[r2SCAN+D4] monoclinic C8H2F4O4 [C2/m, No. 12], pressure: 4.5 GPa: m_h* (harmonic average over directions) = 3.941 mₑ
[DFT (r2SCAN)] Mg2Hg2STe3 [P3m1]: average volume per atom = 32.1 Å3/atom
[r2SCAN+SOC] orthorhombic HgZn2SeTe2 [C222, No. 21] (remark: doubtful: it includes the strain energy of another functional's geometry): E_form = -0.36 eV atom⁻¹
[PET-MAD-S 1.6+D3(BJ) (machine-learned potential)] trigonal Hg3Be5S7Se [P3m1, No. 156], (10-10) plane strained biaxially by +1.6%: average volume per atom = 18.6 Å3/atom
[hybrid DFT (HSE06)] monoclinic Cu2HgZrS2Te2 [C2, No. 5], -0.75% [001] uniaxial strain: average volume per atom = 25.7 Å3/atom
[DFT (r2SCAN)] orthorhombic Cr2RhPt [Cmmm, No. 65], cell parameters taken from V2RhPt: K_0 = 177 GPa
[SCAN] tetragonal CaHgGe [P4/nmm, No. 129]: reflectance R at λ = 589 nm = 61.15 %, refractive index at 589 nm = 4.540, k at 589 nm = 4.007, refractive index at 193 nm = 0.936, k at 193 nm = 1.707
[DFT-PBEsol] rhombohedral Ca2MgRhO6 [R-3, No. 148], (0001) plane strained biaxially by -3.6% (remark: not the ground state; doubtful): average volume per atom = 10.9 Å3/atom